r2SCAN meta-GGA predicts that SrCaAuGa (Amm2) has a L* of 81, a CIELAB a* of -1, a yellowness (b*) of 16 and a CIE 1976 a,b chroma of 16.
r2SCAN meta-GGA gives hexagonal Al3In2IrSc3 (P-62m) a L* of 77, a CIELAB a* of -1, a yellowness (b*) of 7 and a CIE 1976 a,b chroma of 7.
r2SCAN meta-GGA gives monoclinic Au4CuHf (C2/m) a L* of 71, a CIELAB a* of 1, a yellowness (b*) of -5 and a CIE 1976 a,b chroma of 6.
r2SCAN meta-GGA gives Ti3Zn2In (P4/mmm) a L* of 77, a CIELAB a* of 1, a yellowness (b*) of 1 and a CIE 1976 a,b chroma of 2.
r2SCAN meta-GGA predicts that tetragonal AlNi6Mo (P4/mmm) has a L* of 85, a CIELAB a* of 0.00, a yellowness (b*) of 2 and a CIE 1976 a,b chroma of 2.
r2SCAN+rVV10 predicts that tetragonal SnLaTe (I4/mmm) has a L* of 63, a CIELAB a* of 9, a yellowness (b*) of -9 and a CIE 1976 a,b chroma of 13.
r2SCAN meta-GGA gives tetragonal Ni3YSi3 (I4/mmm) a L* of 71, a CIELAB a* of 2, a yellowness (b*) of 3 and a CIE 1976 a,b chroma of 3.
r2SCAN meta-GGA gives orthorhombic Os3ScB4 (Cmcm) a L* of 75, a CIELAB a* of -2, a yellowness (b*) of 1 and a CIE 1976 a,b chroma of 2.